DFT results

- a single Cu adatom on Ru(0001) with W in a quarter of its top layer: transition-state theory on r2SCAN+rVV10 (remark: not checked against measurements; the added element's arrangement is assumed) rate per path of hopping in the easiest direction (25 °C) 4.1e+09 s⁻¹, rate per path of hopping in the easiest direction (100 °C) 1.4e+10 s⁻¹, rate per path of hopping in the easiest direction (250 °C) 5.8e+10 s⁻¹
- individual Mo ad-atom on Mo(110) whose topmost layer has one in four atoms replaced by Ag: transition-state theory on RPBE with r2SCAN+rVV10's prefactor (remark: not checked against measurements; the added element's arrangement is assumed) rate per path of hopping in the easiest direction (25 °C) 9.1e-15 s⁻¹, rate per path of hopping in the easiest direction (100 °C) 2.3e-09 s⁻¹, rate per path of hopping in the easiest direction (250 °C) 0.0034 s⁻¹, rate per path of hopping in the easiest direction (400 °C) 9.0 s⁻¹
- single Zn adatom on a pseudomorphic Zn monolayer on Cu(100): transition-state theory on PBEsol with r2SCAN+rVV10's prefactor (remark: not checked against measurements; the added element's arrangement is assumed) rate per path of hopping in the easiest direction (25 °C) 3.3e+08 s⁻¹, rate per path of hopping in the easiest direction (100 °C) 2.2e+09 s⁻¹, rate per path of hopping in the easiest direction (250 °C) 1.9e+10 s⁻¹, rate per path of hopping in the easiest direction (400 °C) 6.2e+10 s⁻¹
- a single Ir adatom on Ir(111) with Cu in a quarter of its top layer: transition-state theory on RPBE with r2SCAN+rVV10's prefactor (remark: not checked against measurements; the added element's arrangement is assumed) rate per path of hopping in the easiest direction (25 °C) 6e-05 s⁻¹, rate per path of hopping in the easiest direction (100 °C) 0.13 s⁻¹, rate per path of hopping in the easiest direction (250 °C) 890 s⁻¹, rate per path of hopping in the easiest direction (400 °C) 120000 s⁻¹
- isolated Ru adatom on a pseudomorphic Ni monolayer on Co(0001): transition-state theory on RPBE (remark: not checked against measurements; the added element's arrangement is assumed; only a scale, as the barrier is under 3 kT) rate per path of hopping in the easiest direction (250 °C) 1.6e+11 s⁻¹, rate per path of hopping in the easiest direction (400 °C) 2.9e+11 s⁻¹
- oxygen adatom on silver (111): transition-state theory on PBEsol with r2SCAN+rVV10's prefactor (remark: the same calculation in r2SCAN+rVV10 missed its lab check on barriers) rate per path of hopping in the easiest direction (25 °C) 1.1e+07 s⁻¹, rate per path of hopping in the easiest direction (100 °C) 1.6e+08 s⁻¹, rate per path of hopping in the easiest direction (250 °C) 3.6e+09 s⁻¹, rate per path of hopping in the easiest direction (400 °C) 2e+10 s⁻¹
- single Mo adatom on a pseudomorphic Mo monolayer on W(110): transition-state theory on PBEsol with r2SCAN+rVV10's prefactor (remark: not checked against measurements; the added element's arrangement is assumed) rate per path of hopping in the easiest direction (25 °C) 40 s⁻¹, rate per path of hopping in the easiest direction (100 °C) 5600 s⁻¹, rate per path of hopping in the easiest direction (250 °C) 1.6e+06 s⁻¹, rate per path of hopping in the easiest direction (400 °C) 3.6e+07 s⁻¹
- a single Ru adatom on two layers of pseudomorphic Ru on Rh(111): transition-state theory on PBEsol (remark: not checked against measurements; the added element's arrangement is assumed) rate per path of hopping in the easiest direction (25 °C) 270 s⁻¹, rate per path of hopping in the easiest direction (100 °C) 29000 s⁻¹, rate per path of hopping in the easiest direction (250 °C) 5.9e+06 s⁻¹, rate per path of hopping in the easiest direction (400 °C) 1.1e+08 s⁻¹
- a single Ru adatom on Ta(110) with W in a quarter of its top layer: transition-state theory on RPBE with r2SCAN+rVV10's prefactor (remark: not checked against measurements; the added element's arrangement is assumed) rate per path of hopping in the easiest direction (25 °C) 7.3e-05 s⁻¹, rate per path of hopping in the easiest direction (100 °C) 0.15 s⁻¹, rate per path of hopping in the easiest direction (250 °C) 840 s⁻¹, rate per path of hopping in the easiest direction (400 °C) 100000 s⁻¹
- a single Al adatom on graphene: transition-state theory on rev-vdW-DF2 with r2SCAN+rVV10's prefactor (remark: the same calculation in r2SCAN+rVV10 missed its lab check on barriers) rate per path of hopping in the easiest direction (25 °C) 6e+10 s⁻¹
- isolated Au adatom on Au(111) biaxially stretched by 1.5%: transition-state theory on RPBE with r2SCAN+rVV10's prefactor (remark: not checked against measurements) rate per path of hopping in the easiest direction (25 °C) 9.4e+09 s⁻¹, rate per path of hopping in the easiest direction (100 °C) 2.6e+10 s⁻¹